We ran PET-OMAD-S (machine-learned potential) on a B<sub>3</sub>P<sub>2</sub>Sb(11-20) slab (P3m1) (t<sub>film</sub> = 10.2 Å) and found that its surface formation energy is 1.35 J/m^2.
We ran PBEsol on a LiAg<sub>2</sub>Br<sub>3</sub>(100) slab (Cmmm) (t<sub>film</sub> = 8.4 Å) and found that its surface formation energy is 0.17 J/m^2.
We ran r2SCAN on a β-NaS(11-20) slab (P6<sub>3</sub>/mmc) (t<sub>film</sub> = 8.9 Å) and found that its surface formation energy is 0.46 J/m^2.
We ran MACE-MPA-0 (machine-learned potential) on the (100) surface of PbSbO2Br (I4mm) (7.9 Å film) and found that its surface formation energy is 0.29 J/m^2.
When a TiO<sub>2</sub>(010) slab (Pnma) (t<sub>film</sub> = 3.7 Å) is calculated with PBEsol, the surface formation energy is 0.38 J/m^2. In experiments on TiO2 (rutile, P42/mnm), the mean surface energy is 2.2 J/m² (anhydrous surface).
We ran PET-OMAD-S (machine-learned potential) on a TiZrN<sub>2</sub>(110) slab (P4/mmm) (t<sub>film</sub> = 4.4 Å) and found that its surface formation energy is 1.33 J/m^2.
When a ZnSiAsSb(11-20) slab (R3m) (t<sub>film</sub> = 4.1 Å) is calculated with PET-MAD-S 1.6 (machine-learned potential), the surface formation energy is 0.58 J/m^2.
We ran PBE on the (100) surface of HfO2 (P42/nmc) (10.8 Å film) and found that its surface formation energy is 1.00 J/m^2.
We ran LDA on a Sc<sub>3</sub>Ga<sub>2</sub>N<sub>5</sub>(100) slab (C2/m) (t<sub>film</sub> = 10.4 Å) and found that its surface formation energy is 1.88 J/m^2.
When a Hf<sub>3</sub>TiC<sub>2</sub>N<sub>2</sub>(110) slab (P4mm) (t<sub>film</sub> = 11.4 Å) is calculated with PET-OMAD-S (machine-learned potential), the surface formation energy is 1.54 J/m^2.
We ran MACE-MPA-0 (machine-learned potential) on a CdSb-type ZnAs(100) slab (t<sub>film</sub> = 8.6 Å) and found that its surface formation energy is 0.45 J/m^2.
When a LaRu<sub>2</sub>P<sub>2</sub>(101) slab (I4/mmm) (t<sub>film</sub> = 11.3 Å) is calculated with PBE+rVV10L (remark: doubtful: it includes the strain energy of another functional's geometry), the surface formation energy is 1.77 J/m^2.